Computed values

* Y2Sc3InN6 in C2, As substituting for N (site 1 of 3), 1 in 18: r2SCAN meta-GGA lattice parameter along the a axis 5.798 Å, cell parameter along the b axis 10.07 Å, cell length c 5.770 Å, ⟨dNN⟩ (dopant site, 6-fold coordination) 2.548 Å, atomic volume change ΔΩ/Ω0 4.470 %
* Pt2Te3 in R-3m, Ga substituting for Pt (next to 6 Te), 6.25% Ga: r2SCAN meta-GGA lattice parameter along the a axis 4.016 Å, cell length c 53.74 Å, ⟨dNN⟩ (dopant site, 6-fold coordination) 2.793 Å, atomic volume change ΔΩ/Ω0 0.922 %
* Ta2Ni2GeSi in Pmc21, Ga substituting for Si, 1 in 4: r2SCAN meta-GGA lattice parameter along the a axis 3.716 Å, cell parameter along the b axis 7.104 Å, cell length c 6.233 Å, ⟨dNN⟩ (dopant site, 9-fold coordination) 2.547 Å, atomic volume change ΔΩ/Ω0 0.717 %
* pyrite-type ZnO2: DFT (PBEsol) lattice parameter along the a axis 4.877 Å, theoretical density 5.576 g cm⁻³, mean distance to the closest neighbouring atom 1.689 Å, mean interatomic distance between zinc and its 6 nearest neighbouring atoms 2.099 Å [experimental value: a = 4.871 Å (cubic, X-ray diffraction), density = 5.5 g/cm³ (298 K)]